Computed values

compound; space group; system; theory; remark; result
Ba4CaSn3O12; Im-3m; neutral Ca_Sn defect, 40-atom cell; DFT-PBEsol; -; "mean outward NN displacement Δr around the defect 0.107 Å; maximum host-atom displacement 0.119 Å"
fct CoPt; -; Ir_Pt defect, 6.25% Ir; PBEsol+DMFT; -; "maximum long-time d-shell magnetic moment in the paramagnetic phase 1.187 μ_B; maximum short-time (τ = 0) d-shell moment 1.772 μ_B"
SrOs2O6; P-31m; -; SCAN+rVV10; doubtful: it includes the strain energy of another functional's geometry; formation enthalpy -1.57 eV per atom
Sc3P; Pnma; neutral V_Sc defect (14-fold site), 32-atom cell, Sc-rich; PET-MAD-S 1.6 (machine-learned potential); -; defect formation enthalpy ΔHf 2.40 eV
FePt9Ga2; P4/mmm; Zn_Ga defect, 1 in 8; DFT-r2SCAN; not the ground state; "unit-cell edge length a 3.901 Å; c-axis length 11.70 Å; average of the 12 shortest interatomic distances from the doping site 2.767 Å; change in cell volume per atom -0.122 %"
K2HgCl4; C2/m; (001) slab, 13.8 Å film; DFT (LDA); -; ionization potential (IP) 5.95 eV
Sc2Te3; P-1; Sb_Te defect (4-fold site), 1 in 18; DFT-HSE06; -; substitution energy E_sub 2.11 eV
Sr2PbO4-type Cd2SnO4; -; As_Cd defect, 1 in 8; DFT-r2SCAN; doubtful; substitution energy E_sub 2.12 eV
Ta7Ir6; R-3m; (10-11) slab, 4.5 Å film; PET-OMat-S (machine-learned potential); -; surface energy γ 2.67 J/m^2
MgNi2O4; Cmcm; neutral F_i defect, 42-atom cell; DFT-PBEsol; doubtful: the cells may be in different spin or electronic states, so their differences needn't come from the stated change; "N(E) within ~0.4 eV of EF 0.465 states/eV per atom; spin polarization near the Fermi level 0.62 %; total spin magnetic moment of the cell 5.537 μ_B; highest spin magnetic moment among all atomic sites 0.742 μ_B"
AgCu6In; P-6m2; Fe_Cu defect (site 1 of 2), 1 in 18; DFT-HSE06; doubtful: it includes the strain energy of another functional's geometry; substitution energy E_sub 0.64 eV
FeGe2; -; (100)-oriented slab, about 9 Å thick, with Sn for the outermost Ge; DFT-PBEsol; -; "N(E) within ~0.2 eV of EF 0.769 states/eV per atom; spin polarization near the Fermi level -24.75 %; highest spin magnetic moment among all atomic sites 1.420 μ_B"